crystal & space group & system & experimental value & theory & remark & result \\
\hline
Ga5AlSiAs5 & R3 & middle pair & - & GGA-PBE & - & lattice constant a 6.977 Å; lattice constant c 40.18 Å; shortest distance between the two Si atoms 6.669 Å \\
ThSiS & I4/mmm & O substituting for S, 1 in 10 & - & r²SCAN & doubtful & density of states within about 0.4 eV of the Fermi level 0.175 states/eV per atom \\
(100) orthorhombic GaAl2P3 surface & Imm2 & 5.8 Å film & - & HSE06@PBE & - & calculated smallest direct gap 1.341 eV \\
monoclinic ordered In0.75Al0.125Ga0.125N & Cm & - & - & mBJ & - & hole mass (harmonic mean over directions) 0.412 m_e \\
(110) cubic VRuSi surface & F-43m & 4.0 Å film & - & GGA-PBE & - & density of states within about 0.2 eV of the Fermi level 1.417 states/eV per atom \\
ZB InP & - & - & band gap = 1.35 eV (cubic (-43m)) & PBE+D3(BJ) & - & calculated band gap 0.67 eV \\
(001) body-centered cubic Mo surface & - & 6.3 Å film & work function = 4.4 eV (single crystal, (001) face) & LDA & - & work function 4.17 eV \\
cubic ordered Al0.75In0.25As & P-43m & - & - & GGA-PBEsol & - & volume 24.1 Å³/atom \\
tetragonal ordered FeS0.5Se0.5 & P4mm & - & - & rev-vdW-DF2 & - & density of states within about 0.2 eV of the Fermi level 0.632 states/eV per atom; mean Fermi velocity 2.733 10⁵ m/s; shear modulus (Hill average) 27.66 GPa; Young's modulus (Hill average) 69.20 GPa; elastic constant C11 132.1 GPa; elastic constant C12 72.46 GPa \\
2H-WSe2 & - & Cl substitutional on Se (Cl_Se), 1 in 16 & - & PBE+D3(BJ) & doubtful: the cell may not be fully relaxed & net spin moment of the cell 0.221 μB; largest spin moment on one atom 0.040 μB \\
BiScSTe2 & - & Zn substitutional on Sc (Zn_Sc) in a sheet, 25% Zn & - & LAK & doubtful & work function 5.87 eV \\
(100) tetragonal InAl2As3 surface & I-4m2 & 8.2 Å film & - & GGA-PBEsol & - & surface energy 0.70 J/m2 \\
(11-20) trigonal CaAl2Si2 surface & P-3m1 & 8.3 Å film & - & GGA-PBE & - & electron affinity 3.48 eV \\
rhombohedral PbSi7 & R3m & - & - & r2SCAN+SOC & - & density of states within about 0.2 eV of the Fermi level 0.115 states/eV per atom \\
(010) brookite TiO2 surface & Pbca & 13.8 Å film & TiO2 (phase not stated): ionisation energy = 7.3 eV & PBEsol+U & - & ionization potential 7.60 eV \\
rhombohedral Ta2VB6 & R-3m & Mo substitutional on vanadium (Mo_V), 1 in 4 & - & GGA-PBE & - & density of states within about 0.4 eV of the Fermi level 0.408 states/eV per atom \\
Mn2Sb & P4/nmm & (100) surface, 7.7 Å film & - & LDA & not the ground state & density of states within about 0.2 eV of the Fermi level 0.945 states/eV per atom; spin polarisation near the Fermi level -15.84 %; largest spin moment on one atom 3.571 μB \\
(100) orthorhombic In2GaTe3 surface & Immm & 6.5 Å film & - & GGA-PBE & - & calculated band gap 0.00 eV \\
VCoNiSi3 & R3m & (11-20) surface, 5.7 Å film & - & GGA-PBEsol & - & work function 4.73 eV \\
InAl2P3 & Imm2 & (100) surface, 8.0 Å film & - & GGA-PBE & - & mean distance to the nearest neighbour 2.385 Å; distance between the film's outermost nuclei 6.521 Å; shortest distance between two atoms 2.334 Å \\
tetragonal WReO6 & P4/mmm & neutral W-on-Re antisite defect (W_Re), 32-atom cell, from the pure elements & - & GGA-PBE & doubtful & formation energy -2.23 eV \\
PdNiGe & Pmn21 & neutral Pd vacancy (site 2 of 2), 24-atom cell & - & r²SCAN & - & density of states within about 0.4 eV of the Fermi level 0.403 states/eV per atom \\
YAlO3 & - & (11-20) slab, about 8 Å thick (on the ordered crystal's own axes), with S for the outermost O & - & BLYP & - & electron affinity 3.93 eV \\
trigonal ordered W0.5Mo0.5S1.5Se0.5 & P3m1 & neutral missing S atom (V_S) (site 3 of 6), 36-atom cell & - & PBE+D3(BJ) & - & mean outward shift of the defect site's first shell of neighbours -0.030 Å; largest shift of a host atom 0.031 Å \\